Calculated properties

When Bi(Se) (next to 3 Cd and 1 Ga) in AgCd2GaS2Se2 (space group Cm) (1 in 8) is calculated with DFT-r2SCAN, the energy of substitution is 2.46 eV.
We ran DFT-r2SCAN on the (100) surface of CoCu8 (space group I4/mmm) (11.3 Å film) and found that its work function φ is 4.43 eV.
We ran DFT-PBEsol on P(S) in UPd2S4 (space group C2/c) (1 in 16) and found that its total spin magnetic moment of the cell is 6.999 Bohr magnetons and its largest atomic spin magnetic moment is 1.776 Bohr magnetons.
We ran DFT-r2SCAN on Sr3SiO (space group Imma) and found that its CBM effective mass is 0.14 mₑ.
When Co2PtNi4 (space group Imm2) is calculated with MACE-MPA-0 (machine-learned potential), the bulk modulus B0 is 216 GPa.
We ran DFT-PBEsol on YAgCu (space group I4mm) and found that its minimum optical phonon frequency ω_min at the Γ point (imaginary modes negative) is 118.8 cm⁻¹.
When Ca4MgGa3 (space group P4/mmm) is calculated with DFT (LDA), the electronic density of states near the Fermi level (within about 0.4 eV) is 0.502 states/eV per atom.
We ran DFT-HSE06 on LaYFe2CSi2 (space group Cm) and found that its computed band-gap energy is 0.00 eV.
When full-Heusler MnCu2In(110) surface (4.3 Å film) is calculated with DFT-HSE06, the computed band-gap energy is 0.00 eV.
We ran DFT-r2SCAN on V(As)^× in Al3P2As (space group P3m1) (24-atom cell) (remark: doubtful) and found that its total spin magnetic moment of the cell is 1 Bohr magnetons.
We ran r2SCAN+SOC on Ir3Cu4Al3 (space group P2/m) and found that its computed band-gap energy is 0.00 eV.
When Y6AuAg5(001) surface (space group P2/m) (7.6 Å film) is calculated with DFT-PBEsol (remark: doubtful), the electronic density of states near the Fermi level (within about 0.2 eV) is 1.028 states/eV per atom.
We ran r2SCAN+SOC on Si(Ge) (3-fold site) in Ca3Pt2Rh2Ge4 (space group C2/m) (1 in 12) (remark: doubtful: it includes the strain energy of another functional's geometry) and found that its energy of substitution is -0.19 eV.
When Ag2CuAl(110) surface (space group P4mm) (6.4 Å film) is calculated with DFT-PBEsol, the surface formation energy is 1.22 J/m².
We ran r2SCAN+rVV10 on V(Hf)^× in HfZrNi4 (space group F-43m) (24-atom cell) and found that its electronic density of states near the Fermi level (within about 0.4 eV) is 0.785 states/eV per atom.
We ran DFT-HSE06 on Mo6CuPt (space group Pm-3) and found that its formation energy per atom is 0.07 eV atom⁻¹.
When CdPbAsP(010) surface (space group Cc) (12.9 Å film) is calculated with WC, the ionization potential (IP) is 4.87 eV.
We ran DFT-HSE06 on the (100) surface of Pt2NiZn (space group I4/mmm) (3.9 Å film) and found that its computed band-gap energy is 0.00 eV.
We ran SevenNet-0 (machine-learned potential) on MoCrC2 (space group P63/mmc) and found that its bulk modulus B0 is 264 GPa.
We ran rVV10 on a sheet of ZrS2I2 (space group P-1) (3 layers) and found that its cleavage energy Ecl is 0.29 J/m².
We ran r2SCAN+SOC on MgLaSn(100) surface (space group P4/nmm) (13.8 Å film) and found that its electronic density of states near the Fermi level (within about 0.2 eV) is 0.767 states/eV per atom.
When Fe(Al) in NiAl2O4 (space group I41/amd) (1 in 8) is calculated with DFT-PBEsol, the electronic density of states near the Fermi level (within about 0.4 eV) is 0.460 states/eV per atom, the spin polarisation of the electronic states near the Fermi level is -99.18 %, the total spin magnetic moment of the cell is 9 Bohr magnetons and the largest atomic spin magnetic moment is 1.492 Bohr magnetons.
We ran DFT-PBEsol on Ta2Ge (space group Pnma) and found that its electronic density of states near the Fermi level (within about 0.4 eV) is 0.391 states/eV per atom.
We ran DFT-HSE06 on ilmenite-type MgGeO3(10-11) surface (12.3 Å film) and found that its E_vac − E_CBM is 2.77 eV.